Within r2SCAN ΔSCF on r2SCAN+rVV10 geometries, an O atom (bonded to N of the surface) of reacted O3 (split into OH (with H from the slab, on Si), O (on Si) and O (on N)) on β-Si3N4(0001) with 6.0 Si-H and 6.0 NH per nm² (adsorbed at a surface density of 0.67 × 10¹⁴ per cm²) (remark: its lab check passed, but had no case like this; other products may be lower; less sure, as electrons probably drifted into a level that the hole pulls down) is found to have an O 1s core ionization energy (relative to the vacuum level of the surface with no adsorbate, calibrated using one experimental peak) of 536.76 eV.
Within r2SCAN+rVV10//rev-vdW-DF2, the dissociation of adsorbed CH₃OH into adsorbed CH₂OH and H on O-precovered Ir(111) (9.7 O atoms per nm²) (lateral cell area: 1.03 nm²) (remark: the same calculation in rev-vdW-DF2 missed its lab check on clean surfaces' barriers; the barrier may be too high, as the path starts above the reactants' lowest state; the layer rearranges into a higher form than its reference, and a lower one may exist; the search may have missed a lower arrangement of the layer) is found to have a TS energy vs. gas-phase reactant of 0.55 eV and a TS energy shift, covered minus clean surface, gas-referenced of 0.70 eV.
P on C's site next to Ti on Si's site in 4H-SiC (space group P63mc) (on the quasi-cubic site of C and the quasi-cubic site of Si, net spin 0 μB at charge +1 and 1 μB at charge 0) was studied in HSE06 hybrid DFT (remark: such barriers missed their lab check, and real ones can be far lower), where its activation barrier for capture of an electron at charge +1, Marcus model equals 0.12 eV.
Within r2SCAN meta-GGA, silicon-site zirconium paired with an oxygen-site vacancy (ZrSi–VO) in α-quartz SiO₂ (lowest formation energy configuration for each q) (remark: not checked against measurements) is found to have a lowest eigenvalue of the elastic dipole tensor in charge state 0 (positive for lattice expansion) of -1.8 eV, a middle principal value of the elastic dipole tensor P_ij at q = 0 (positive = expands the crystal) of 4.9 eV and an elastic dipole tensor, max. principal value (q = 0, > 0 for expansion) of 7.6 eV.
A Ga atom (neighbours O at 1.83, 1.88 and 1.96 Å; H at 1.54 Å; nearest metal Ga at 2.81 Å; 1.54 Å from the defect) at interstitial H (charge -1; as H on metal; nearest metals Ga at 1.5 Å, Ga at 2.6 Å, Ga at 2.6 Å, In at 2.9 Å and Zn at 3.2 Å) in amorphous indium gallium zinc oxide with an atomic ratio of In:Ga:Zn = 1:4:1 was studied in r2SCAN ΔSCF (remark: not checked against measurements; a learned potential made the glass; usually not the lowest form at this charge; includes a lasting rearrangement of the glass; without the cell's charged background, about 0.2 eV higher per unit of positive charge), where its Ga 2p core-level binding energy shift relative to the Ga average in the defect-free film equals -0.07 eV.
A Hf atom (bonded to 6 O at 2.10 to 2.20 Å; 2.1 Å from the defect's centre; 3.6 Å into the orthorhombic Hf0.5Zr0.5O2 from the interface) at an O vacancy (charge 0; 4.5 Å into the orthorhombic Hf0.5Zr0.5O2 from the interface) in a stack of interface model of orthorhombic Hf₀.₅Zr₀.₅O₂(100) on a-SiO₂ was studied in PBEsol ΔSCF on HSE06 geometries (remark: atoms' shifts narrowly missed their lab check; one small model of the interface; the alloy is an ordered stand-in; the frozen core made Hf's shifts 21% too large in test molecules), where its Hf 4f CLS vs. the same atom with the defect absent equals -0.31 eV, its Hf 4f binding-energy shift excluding final-state screening, vs. the same atom with no defect equals 0.12 eV and its Hf 4f chemical shift due to final-state effects, relative to the same atom in the defect-free system equals -0.43 eV.
Within DD-PBE0 on HSE06 geometries, F on O's site next to N on O's site in α-Al2O3 (space group R-3c) (charge +1, spin 1/2, about C1 symmetry, nucleus: Al with 5 O at 1.87 to 1.99 Å and 1 N at 1.93 Å, 1.93 Å from the atom with the most spin) (remark: the isotropic part lacks core polarization) is found to have an a_iso(²⁷Al) of -15.0 MHz and a ²⁷Al anisotropic hyperfine constant b (A∥ = a + 2b) of 2.12 MHz.
Within RPBE//r2SCAN+rVV10, the reaction Zr* + 4 F* + iPrOH(g) → Zr vacancy + ZrF3(OiPr)(g) + HF(g) at a top Zr atom (originally bonded to 6 F; already out on the surface, 6.4 Å from its lattice site) on fluorinated m-ZrO₂(1̄11) with 18.0 F/nm² (rebuilt surface structure, A_cell = 1.33 nm²) (remark: r2SCAN+rVV10 missed its lab check on which materials etch; the surface has many rebuilt forms, and lower ones may exist; the surface is metastable, as it has a lower form) is found to have an overall reaction energy, normalized per atom removed of 1.31 eV.
Within transition-state theory with Eckart tunneling on PBE0-D3(BJ)//ωB97X-D3(BJ), the vapor-phase ligand metathesis of SiHBr₃ with BH₃ giving SiH₂Br₂ and BH₂Br (remark: not checked against measurements) is found to have a log₁₀[k_∞(100 °C)/(cm³ molec⁻¹ s⁻¹)] of -17.6, a log₁₀[k_∞(200 °C)/(cm³ molec⁻¹ s⁻¹)] of -16.7, a log₁₀[k_∞(300 °C)/(cm³ molec⁻¹ s⁻¹)] of -16.1 and a log₁₀[k_∞(400 °C)/(cm³ molec⁻¹ s⁻¹)] of -15.6.
Within r2SCAN on HSE06 geometries, hafnium-site lanthanum paired with hafnium-site silicon (LaHf–SiHf) in ferroelectric orthorhombic HfO₂ (charge 0, spin 1/2, about C1 symmetry, nucleus: O with 3 Hf at 2.06 to 2.12 Å, 2.56 Å from the atom with the most spin) (remark: a lower, rearranged state exists; the electron may be partly the host's own; in a test radical the isotropic part was over 25% off the all-electron value) is found to have a Fermi contact hyperfine coupling a_iso of ¹⁷O of -11.5 MHz and an anisotropic ¹⁷O hyperfine coupling constant b (A∥ = a + 2b) of -10.5 MHz.
oxygen interstitial close to the amorphous Al₂O₃/amorphous In₃GaZn₂O₈ interface (2.9 Å into the amorphous Al2O3 from interface 2, bonded to 2 Al + 1 In at charge +2, bonded to 2 Al + 1 Zn at charge -2, Fermi level at the VBM of amorphous In3GaZn2O8, against O2 molecules) was studied in r2SCAN meta-GGA (remark: one site in one model; the defect moves or rebonds away from this site; not checked against measurements), where its formation energy for a defect charge of 0 equals 1.06 eV.
Within ωB97X-D3(BJ), gaseous VCl3I is found to have a dipole moment μ of 0.56 D.
Within r2SCAN meta-GGA, cleavage along the (101̄0) plane of Cd (space group P6₃/mmc) (interlayer spacing 1.71 Å at the cleavage plane) is found to have a rigid decohesion energy at an opening of 1.05 Å of 0.793 J/m^2, a rigid decohesion energy at an opening of 1.4 Å of 0.981 J/m^2, a rigid decohesion energy at an opening of 1.9 Å of 1.150 J/m^2, a rigid decohesion energy at an opening of 2.6 Å of 1.275 J/m^2, a rigid decohesion energy at an opening of 3.6 Å of 1.347 J/m^2 and a rigid separation energy in the large-separation limit of 1.374 J/m^2.
N on O's site next to Sc on Zr's site in monoclinic ZrO2 (space group P21/c) (charge -1, spin 1/2, on the O site with 4 Zr at a mean 2.21 Å, about C1 symmetry, nucleus: O with 2 Zr at 2.05 to 2.13 Å and 1 Sc at 2.07 Å, 2.64 Å from the atom with the most spin) was studied in HSE06 hybrid DFT (remark: this charge is never the stable one), where its ¹⁷O principal hyperfine coupling constant (smallest in magnitude) equals -6.85 MHz, its intermediate-magnitude principal value of the ¹⁷O hyperfine tensor equals -7.03 MHz, its principal component of A(¹⁷O) with the largest absolute value equals -28.3 MHz and its core spin-polarisation contribution to A_iso(¹⁷O) equals 5.70 MHz.
Yttrium-site silicon paired with yttrium-site silicon (SiY–SiY) in cubic Y₂O₃ (space group Ia3̄) (charge +2, on the Y site with 6 O at 2.25 to 2.33 Å, atom: O with 1 Si at 1.66 Å and 2 Y at 2.30 to 2.32 Å, 1.7 Å from the defect) was studied in HSE06 ΔSCF on r2SCAN geometries (remark: such values missed their lab check), where its E_B(O 1s) − E_B(O 1s, perfect crystal) equals 1.21 eV.
Within r2SCAN+rVV10, an isolated ZnO(0001) slab of 10 cation planes built from the P6_3mc wurtzite phase ((2×2) surface cell, 1 O²⁻ per 36 Å² transferred from the negative to the positive polar face) (remark: not checked against measurements; the relaxation didn't fully converge; unsure, as the film's gap is nearly or fully closed in r2SCAN+rVV10) is found to have a surface energy (mean of both faces) of 1.78 J/m^2, a formation energy E_f with respect to bulk wurtzite (P63mc) of 200.8 meV per cation, an energy of the modified slab minus that of the bare slab, per pair of charges added to the faces of -1.690 eV and a vacuum level offset ΔE_vac (positive polar face minus negative polar face) of 0.26 eV.